Simulation summary

formula; case; functional; remark; solute segregation energy at the as-cleaved fracture surface, no redistribution to more stable sites, relative to a substitutional site in bulk Mo (negative means attraction to the surface) [eV]
Br at the Σ9 symmetric tilt boundary with GB plane (114) and tilt axis [1-10] in bcc Mo; 0.84 nm² per solute atom; r2SCAN; not checked against measurements; -5.77